{"compound": "Mo4Cr3", "space_group": "#139", "method": "DFT-r2SCAN", "logarithmic derivative of the magnetic moment with respect to volume": 3.53, "incompressibility K [GPa]": 179}
{"compound": "Nb2Mo2C3", "space_group": "#12", "method": "DFT-r2SCAN", "ε′(633 nm)": 3.9, "imaginary part of the relative permittivity at 633 nm": 27}
{"compound": "Mo4Rh5Zn", "space_group": "#123", "method": "DFT-r2SCAN", "formation enthalpy [eV per atom]": -0.2}
{"compound": "Ce2MgSi2", "space_group": "P4/mbm", "method": "DFT-r2SCAN", "shortest Si–Si distance [angstrom]": 2.39, "nearest-neighbour bond length d(Mg–Si) [angstrom]": 2.98, "nearest-neighbour bond length d(Ce–Si) [angstrom]": 3.07}
{"compound": "CsIrPoO6", "space_group": "#74", "method": "DFT-r2SCAN", "mean atomic volume [Å³ per atom]": 16}
{"compound": "Sr2BiGaO6", "space_group": "I4/m", "method": "DFT-r2SCAN", "mh (∥ ab) [m₀]": 3.5, "c-axis hole mass mh,c [m₀]": 1.3}
{"compound": "Na2CaPbO4", "space_group": "#10", "method": "DFT-r2SCAN", "electron effective mass me* at 6° from a [m₀]": 0.32, "effective electron mass in the b direction [m₀]": 0.35, "me* (6° from c*) [m₀]": 0.42}
{"compound": "Li4CuNBr2", "space_group": "#71", "method": "DFT-HSE06", "computed bandgap energy [eV]": 2.4}
{"compound": "Y5O4(TeO3)2Cl3", "space_group": "#12", "method": "DFT-r2SCAN", "per-atom electron population of the occupied Y(4d) states": 1.2, "VBM-referenced center of mass of the occupied Y 4d partial DOS [eV]": -2.26, "per-atom electron population of the occupied Te(5s) states": 1.3, "VBM-referenced center of mass of the occupied Te 5s partial DOS [eV]": -7.95, "per-atom electron population of the occupied Te(5p) states": 1.9, "VBM-referenced center of mass of the occupied Te 5p partial DOS [eV]": -4.15}
{"compound": "TlNpGeO5", "space_group": "C2/c", "method": "DFT-r2SCAN", "effective mass mn* for electrons 4° away from the c axis [m₀]": 5.1, "effective mass of electrons at an angle of 4° to the normal of the (100) plane [m₀]": 7.7, "effective electron mass in the b direction [m₀]": 23}
{"compound": "Zr2Fe15Al2", "space_group": "#166", "method": "DFT-r2SCAN", "plasma frequency [eV]": 3.03, "root-mean-square Fermi velocity [×10⁵ m/s]": 2.71, "electrical resistivity times electron MFP [×10⁻¹⁶ Ω m²]": 18.4, "minimum plasma frequency [eV]": 2.78, "maximum plasma frequency [eV]": 3.49, "best-axis ρλ [×10⁻¹⁶ Ω m²]": 15.5}
{"compound": "CsMgScSe3", "space_group": "#11", "method": "DFT-HSE06", "computed minimum direct band gap [eV]": 2.76, "computed band gap with SOC [eV]": 2.70}
{"compound": "MgNb3Ir4", "space_group": "#123", "method": "DFT-r2SCAN", "remark": "metallic, and in good metals electrons carry most of the heat", "bulk/shear modulus ratio": 2.47, "longitudinal acoustic velocity [km/s]": 4.87, "vt [km/s]": 2.50, "Debye velocity [km/s]": 2.80, "ΘD [K]": 333, "κL,min [W/(m·K)]": 0.88}
{"compound": "LaMg5Ir2", "space_group": "Immm", "method": "DFT-r2SCAN", "free-carrier plasma energy without interband screening [eV]": 4.21, "lowest principal unscreened plasma frequency [eV]": 4.04, "lowest plasmon energy [eV]": 11.81, "localized surface plasmon resonance quality factor −ε1/ε2 at 633 nm": 0.47, "solar energy absorption of an opaque layer [%]": 35, "luminous transmittance of a 10 nm thick film [%]": 30}
{"compound": "Cs2Bi(CO3)2", "space_group": "C2/m", "method": "DFT-r2SCAN", "effective electron mass in the b direction [m₀]": 22}
{"compound": "VPd2Pt3", "space_group": "#11", "method": "DFT-r2SCAN", "formation enthalpy [eV per atom]": -0.3}
{"compound": "GaSiAsTe", "space_group": "#156", "method": "r2SCAN+rVV10", "conduction-band effective mass parallel to the ab plane [m₀]": 0.22, "electron effective mass along [001] [m₀]": 0.37}
{"compound": "C2HO2Cl3", "space_group": "#14", "method": "r2SCAN+rVV10", "hole effective mass at 16° from the normal to the ab plane [m₀]": 7.2, "effective mass of holes in the b direction [m₀]": 10, "effective hole mass along a direction 16° from the a axis [m₀]": 17}
{"compound": "SrNiPdAs2", "space_group": "#129", "method": "DFT-r2SCAN", "optical absorption per unit volume of a small spherical particle in water between 400 and 700 nm [μm²/μm³]": 29, "optical absorption per unit volume of a small spherical particle in water between 700 and 1350 nm [μm²/μm³]": 7.5}
{"compound": "Hf2Ti3In3", "space_group": "Immm", "method": "DFT-r2SCAN", "per-atom electron population of the occupied In(5p) states": 2.5, "indium 5p band centre (filled states only, Fermi level at zero) [eV]": -2.91}
{"compound": "YMg4Co", "space_group": "#51", "method": "DFT-r2SCAN", "bulk modulus [GPa]": 49}
{"compound": "Pd6Cu2Ag", "space_group": "#187", "method": "DFT-r2SCAN", "N_4d(EF) of Pd in states/(eV·Pd atom)": 1.26, "N_3d(EF) of Cu in states/(eV·Cu atom)": 0.37, "N_4d(EF) of Ag in states/(eV·Ag atom)": 0.058}
{"compound": "CuTi5S10", "space_group": "#2", "method": "DFT-r2SCAN", "formation enthalpy [eV per atom]": -1.4}
{"compound": "Ba2ZnBi2", "space_group": "#72", "method": "r2SCAN+rVV10", "average net Bader charge per Ba atom [e]": 1.28, "average net Bader charge per Zn atom [e]": 0.09, "average net Bader charge per Bi atom [e]": -1.33}
{"compound": "Mg2SnBi", "space_group": "P4/mmm", "method": "r2SCAN+rVV10", "reflectance at 450 nm [%]": 69, "reflectance at 550 nm [%]": 53, "reflectance at 633 nm [%]": 74, "reflectance at 650 nm [%]": 75}
{"compound": "Rb2PdI3F", "space_group": "Amm2", "method": "r2SCAN+rVV10", "hole effective mass along the a axis [m₀]": 0.66, "effective mass of holes in the b direction [m₀]": 4.4, "c-axis hole mass mh,c [m₀]": 12}
{"compound": "Zr2CoRu", "space_group": "Fm-3m", "method": "DFT-r2SCAN", "plasma frequency [eV]": 4.21, "root-mean-square Fermi velocity [×10⁵ m/s]": 5.14, "electrical resistivity times electron MFP [×10⁻¹⁶ Ω m²]": 14.9, "transport spin polarization [%]": 51}
{"compound": "C24H24MnN6O4", "space_group": "#2", "method": "r2SCAN+rVV10", "maximum sphere-projected spin moment [μB]": 4.20}
{"compound": "TiNiCu2", "space_group": "#216", "method": "DFT-r2SCAN", "⟨V_Bader⟩(Ti) [Å³]": 9.5, "⟨V_Bader⟩(Ni) [Å³]": 13.8, "⟨V_Bader⟩(Cu) [Å³]": 12.9}
{"compound": "CaCu2ZnGa", "space_group": "#44", "method": "DFT-r2SCAN", "Im ε_inter at ħω = 3 eV": 5.9, "Im ε_inter at ħω = 5 eV": 5.3}
{"compound": "ScPt", "space_group": "#62", "method": "DFT-r2SCAN", "bulk modulus [GPa]": 130}
{"compound": "Ra4CaS5", "space_group": "#166", "method": "r2SCAN+rVV10", "⟨V_Bader⟩(Ra) [Å³]": 31.7, "⟨V_Bader⟩(Ca) [Å³]": 15.0, "⟨V_Bader⟩(S) [Å³]": 37.5}